Calculated properties

formula  space group  system  expt.  method  remark  result
MnCoB  Pnma  -  -  DFT-LDA  not the ground state  total magnetic moment per atom 0.45 μB per atom
CdMg4S4Te  R3m, #160  -  -  PBEsol+D3(BJ)  -  effective mass of electrons 0.20 m_e
antiperovskite NiFe3N  -  -  a = 3.79 Å (cubic antiperovskite)  DFT (PBEsol)  -  calculated density 7.684 g/cm^3; average nearest-neighbor distance ⟨dNN⟩ 2.020 Å; unit-cell parameter a 3.731 Å; ⟨dNN⟩ (Ni site, 12-fold coordination) 2.638 Å
InGaNSb  R3m, #160  +2.4% (10-10) biaxial strain  -  DFT (PBEsol)  -  volume per atom 22.3 Å³/atom
As2Te3  -  sheet  -  revPBE+D3  -  formation energy from the elements 0.12 eV atom⁻¹
ordered Sc0.5Ga0.5N  P-4m2, #115  under uniaxial strain of +1.5% in the [100] direction  -  DFT (PBEsol)  -  effective mass of electrons 0.30 m_e
Ag3In4  I4/mmm, #139  under uniaxial strain of -0.75% in the [001] direction  -  r2SCAN meta-GGA  -  unit-cell parameter a 3.367 Å; c lattice constant 27.11 Å; calculated density 8.462 g/cm^3; average nearest-neighbor distance ⟨dNN⟩ 3.005 Å; distance from indium to the closest atom in its first coordination shell 2.958 Å; distance from indium to the furthest atom in its first coordination sphere 3.367 Å
Na3LiBrCl3  Imm2, #44  -  -  DFT (PBE)  -  volume per atom 29.1 Å³/atom
HfZrTiN3  P3m1, #156  -  -  r2SCAN meta-GGA  -  volume per atom 11.1 Å³/atom
double perovskite Cs2AgInBr6  -  -  -  PBE+D3(BJ)  -  volume per atom 33.9 Å³/atom
Cd3VRhO6  P-1, #2  -  -  PBE+U  -  volume per atom 13.2 Å³/atom
ordered Sn0.125Si0.375Ge0.5  Amm2, #38  +2.4% (001) biaxial strain  -  GFN1-xTB (tight binding)  doubtful: the gap is so narrow that the bands may be crossed or inverted  calculated Eg 0.03 eV
BaSnBr4  P4/nmm, #129  constrained to the PbSnBr4 lattice  -  HSE06@PBE  -  calculated direct band gap 3.558 eV
GeSe  -  two-dimensional crystal, biaxial strain ε∥ = +1.5%  -  DFT (PBE)  -  valence band maximum below the vacuum level 4.72 eV
CdSbSnI  Pmmn, #59  P = 1.5 GPa  -  PBE+D3(BJ)  -  volume per atom 28.8 Å³/atom
AuCuSn8  C222, #21  under +1.5% shear between [100] and [001]  -  r2SCAN meta-GGA  -  total energy per atom referenced to zero strain 0.497 meV per atom; shearing stress 0.452 GPa
Pt3PdGeSi3  Pm, #6  -  -  rSCAN  -  N(E) within ~0.2 eV of EF 0.234 states/eV per atom
MgCd2Co3O6  P3m1, #156  -  -  MACE-MPA-0 (machine-learned potential)  without LO-TO splitting  highest optical phonon frequency at Γ 541 1/cm
delta1-MoN  -  -  -  r2SCAN meta-GGA  -  lowest zone-center optical phonon frequency (negative if imaginary) 493.3 1/cm
ordered NbAs0.5P0.5  Cc, #9  -1.6% (001) biaxial strain  -  DFT (PBEsol)  -  volume per atom 16.1 Å³/atom
Ni3Sn2Bi2  Cm  +1% uniaxial strain along [100]  -  DFT (PBE)  -  distance from nickel to the furthest atom in its first coordination sphere 3.241 Å; mean lateral strain ε_lat -0.263 %
MgGe3Zn2O6  P3m1, #156  constrained to the MgSn3Zn2O6 lattice  -  DFT (PBEsol)  -  effective mass of electrons 0.60 m_e
Cs4Rb2Co2O5  C2/m, #12  -  -  PBE+U  -  total magnetic moment per atom 0.00 μB per atom
GaYO3  R-3c, #167  constrained to the GaInO3 lattice  -  r2SCAN meta-GGA  -  effective mass of electrons 0.52 m_e